First-principles data

Within r2SCAN+U, triclinic MoNaO₂ (space group #2) is found to have a density of 5.93 g/cm³.

Within r2SCAN meta-GGA, GdTiAs (space group I4/mmm) is found to have a largest atomic moment of 7.26 μB, a magnetisation of 0.00 T, a size of the spin polarisation at Fermi level of 0.0 % and a lead of parallel spins over the best other order of -5 meV per magnetic atom.

Within r2SCAN meta-GGA, monoclinic CsO₂RbZn (space group #12) is found to have a volume of 25.1 Å³ per atom.

Within r2SCAN+rVV10, trigonal I₃Mg₂ (space group #162) is found to have a net moment of 0.00 μB per atom.